First-principles data

## amorphous indium gallium zinc oxide with an atomic ratio of In:Ga:Zn = 10:1:1, O atom (bonded to 2 In and 1 Ga; 2.98 Å from the defect) at an O vacancy (charge 0; the missing O was bonded to 3 In and 1 Ga; nearest metals Ga at 1.7 Å, In at 1.9 Å, In at 2.4 Å, In at 2.9 Å and In at 3.5 Å)
LAK on r2SCAN geometries results
remark: such values missed their lab check; a learned potential made the glass; the sign means little, as η is near 1
¹⁷O C_Q: -2.71 MHz

## amorphous ternary oxide containing indium and gallium in a mole ratio of 1 to 5, O atom (bonded to 1 In and 2 Ga; 3.62 Å from the defect) at an O vacancy holding two H (charge 0; as two H on metals; the missing O was bonded to 3 Ga; nearest metals Ga at 2.0 Å, Ga at 2.1 Å, Ga at 2.5 Å, Ga at 3.4 Å and In at 3.5 Å)
HSE06 on r2SCAN geometries results
remark: such values missed their lab check; a learned potential made the glass
¹⁷O C_Q: 5.82 MHz

## amorphous ternary oxide containing gallium and zinc in a mole ratio of 1 to 2, O atom (bonded to 1 Ga and 2 Zn at 1.80 to 1.97 Å), defect-free, quenched sample 6
LAK on r2SCAN geometries results
remark: such values missed their lab check; a learned potential made the glass
¹⁷O C_Q: 4.47 MHz

## amorphous In-Ga-Zn oxide (In:Ga:Zn = 5:1:6), O atom (bonded to 1 Ga and 2 Zn at 1.82 to 1.98 Å), defect-free, quenched sample 6
LAK on r2SCAN geometries results
remark: such values missed their lab check; a learned potential made the glass
¹⁷O C_Q: 3.73 MHz

## amorphous In-Zn oxide (In:Zn = 1:5), O atom (bonded to 4 Zn; 3.43 Å from the defect) at interstitial H (charge -1; as H on metal; nearest metals Zn at 1.7 Å, Zn at 1.7 Å, Zn at 1.7 Å, Zn at 3.3 Å and Zn at 3.4 Å)
HSE06 on r2SCAN geometries results
remark: such values missed their lab check; a learned potential made the glass; usually not the lowest form at this charge
¹⁷O C_Q: -4.62 MHz

## amorphous indium gallium zinc oxide with an atomic ratio of In:Ga:Zn = 4:1:1, O atom (bonded to 3 In and 1 Ga at 1.93 to 2.26 Å), defect-free, quenched sample 5
LAK on r2SCAN geometries results
remark: such values missed their lab check; a learned potential made the glass
¹⁷O C_Q: -2.23 MHz

## amorphous indium gallium zinc oxide with an atomic ratio of In:Ga:Zn = 2:1:1, O atom (bonded to 2 In and 1 Ga; to 3 In and 1 Ga without the defect; 2.42 Å from the defect) at an O vacancy holding two H (charge 0; as two H on metals; the missing O was bonded to 1 In, 2 Ga and 1 Zn; nearest metals Ga at 1.7 Å, Zn at 1.8 Å, In at 2.2 Å, Ga at 3.1 Å and In at 3.7 Å)
LAK on r2SCAN geometries results
remark: such values missed their lab check; a learned potential made the glass
¹⁷O C_Q: 5.69 MHz

## amorphous In-Ga-Zn oxide (In:Ga:Zn = 1:1:4), O atom (bonded to 1 Ga and 2 Zn; 3.40 Å from the defect) at interstitial H (charge +1; as a hydroxyl; nearest metals Zn at 2.4 Å, Zn at 2.5 Å, Zn at 2.5 Å, Zn at 2.7 Å and In at 3.2 Å)
r2SCAN results
remark: such values missed their lab check; a learned potential made the glass; the sign means little, as η is near 1
¹⁷O C_Q: 5.71 MHz
electric field gradient asymmetry parameter: 0.91

## amorphous ternary oxide containing indium and zinc in a mole ratio of 2 to 1, O atom (bonded to 3 In and 1 Zn; 2.64 Å from the defect) at an O vacancy holding two H (charge 0; as two H on metals; the missing O was bonded to 2 In and 2 Zn; nearest metals Zn at 2.1 Å, In at 2.3 Å, In at 2.5 Å, In at 3.0 Å and Zn at 3.3 Å)
HSE06 on r2SCAN geometries results
remark: such values missed their lab check; a learned potential made the glass; includes a lasting rearrangement of the glass
¹⁷O C_Q: 3.72 MHz

## amorphous indium gallium zinc oxide with an atomic ratio of In:Ga:Zn = 1:4:1, O atom (neighbours Ga at 1.85 Å (which has 5 O), Ga at 1.85 Å (5 O), In at 2.07 Å (5 O); 3.45 Å from the defect) at interstitial H (charge -1; as H on metal; nearest metals In at 1.8 Å, Ga at 2.2 Å, Ga at 2.5 Å, Ga at 2.7 Å and In at 2.8 Å)
HSE06 on r2SCAN geometries results
remark: such values missed their lab check; a learned potential made the glass; usually not the lowest form at this charge; includes a lasting rearrangement of the glass
¹⁷O C_Q: 4.87 MHz
electric field gradient asymmetry parameter: 0.62

## amorphous ternary oxide containing indium and zinc in a mole ratio of 5 to 1, O atom (bonded to 3 In and 1 Zn at 2.06 to 2.30 Å), defect-free, quenched sample 7
LAK on r2SCAN geometries results
remark: such values missed their lab check; a learned potential made the glass
¹⁷O C_Q: -1.47 MHz

## amorphous ternary oxide containing gallium and zinc in a mole ratio of 2 to 1, O atom (bonded to 2 Ga and 1 Zn; 3.92 Å from the defect) at interstitial H (charge -1; as a hydroxyl; nearest metals Ga at 2.5 Å, Zn at 2.5 Å, Zn at 2.5 Å, Ga at 3.0 Å and Ga at 3.0 Å)
HSE06 on r2SCAN geometries results
remark: such values missed their lab check; a learned potential made the glass; metals trap two of the electrons; includes a lasting rearrangement of the glass
¹⁷O C_Q: 5.50 MHz

## amorphous In-Ga-Zn oxide (In:Ga:Zn = 3:2:1), O atom (bonded to 2 In and 1 Ga; 3.97 Å from the defect) at an O vacancy (charge +2; the missing O was bonded to 1 In, 1 Ga and 1 Zn; nearest metals In at 2.2 Å, Ga at 2.5 Å, Zn at 2.7 Å, Zn at 2.7 Å and In at 3.5 Å)
HSE06 on r2SCAN geometries results
remark: such values missed their lab check; a learned potential made the glass
¹⁷O C_Q: 4.04 MHz

## amorphous In-Ga oxide (In:Ga = 2:1), O atom (bonded to 2 In and 1 Ga; 3.02 Å from the defect) at an O vacancy holding one H (charge -1; as H on metal; the missing O was bonded to 2 In and 1 Ga; nearest metals In at 1.9 Å, In at 2.0 Å, Ga at 2.8 Å, In at 3.4 Å and In at 3.4 Å)
r2SCAN results
remark: such values missed their lab check; a learned potential made the glass; it may ionize in a larger cell; metals trap two of the electrons, and in HSE06 such forms are almost never as stable as charge +1; includes a lasting rearrangement of the glass
¹⁷O C_Q: 3.28 MHz
electric field gradient asymmetry parameter: 0.85

## amorphous indium gallium zinc oxide with an atomic ratio of In:Ga:Zn = 2:3:1, O atom (bonded to 3 In and 1 Zn at 1.95 to 2.21 Å), defect-free, quenched sample 4
r2SCAN with semicore states results
remark: such values missed their lab check; a learned potential made the glass
¹⁷O C_Q: -1.28 MHz

## amorphous indium gallium zinc oxide with an atomic ratio of In:Ga:Zn = 5:1:3, O atom (bonded to 2 In and 2 Zn at 1.99 to 2.28 Å), defect-free, quenched sample 5
LAK on r2SCAN geometries results
remark: such values missed their lab check; a learned potential made the glass
¹⁷O C_Q: -1.53 MHz